According to vdW-DF-cx, Sb$_4$Se$_3$ (space group Pnma, #62) (2 GPa) has a computed band-gap energy of 0.69 eV.
At the DFT (PBEsol) level, PbGeP2 (space group I-42d) shows a computed band-gap energy of 0.00 eV.